| compound | space group | case | theory | remark | surface energy [J/m²] |
|---|---|---|---|---|---|
| B3NP2 (100) surface | Imm2, orthorhombic | 9.0 Å film | DFT (PBEsol) | - | 1.28 |
| GaInAsSb (11-20) surface | R3m, rhombohedral | 4.3 Å film | DFT (PBEsol) | - | 0.45 |
| B1 sodium hydride (001) surface | - | 7.2 Å film | rSCAN | doubtful: it includes the strain energy of another functional's geometry | 0.25 |
| Hg2ZnTe3 | Imm2 | (010) surface, 13.3 Å film | PET-OMat-S (machine-learned potential) | - | 0.11 |
| GeSiO4 (001) surface | P-421m, tetragonal | 11.2 Å film | PBE+D3 | doubtful: it includes the strain energy of another functional's geometry | 2.58 |
| β-MoB | Cmcm | (001) surface, 7.7 Å film | DFT (r2SCAN) | doubtful: it includes the strain energy of another functional's geometry | 3.58 |
| MnCoB4 (110) surface | Pmm2, orthorhombic | 4.7 Å film | DFT (PBEsol) | - | 2.72 |
| CaC2-II | C2/c | (010) surface, 8.2 Å film | DFT (r2SCAN) | - | 0.95 |
| MgCdSTe (11-20) surface | P3m1, trigonal | 8.6 Å film | SevenNet-0 (machine-learned potential) | - | 0.23 |
| Pd3B (001) surface | Pnma, orthorhombic | 7.2 Å film | PET-MAD-S 1.6 (machine-learned potential) | - | 1.49 |
| Ti2MoSi6 | C222 | (001) surface, 19.4 Å film | DFT (PBEsol) | - | 2.20 |
| RuNi3 (100) surface | Pmmn, orthorhombic | 4.1 Å film | DFT (PBEsol) | - | 2.32 |